Calculated properties

Formula	Space group	Case	Theory	Result
Ba6O5	P4/mmm	spin-orbit: if heavy	linear response in r2SCAN	λ 0.43
Ir3Si4	Pnma	-	r²SCAN	bulk modulus K 217 GPa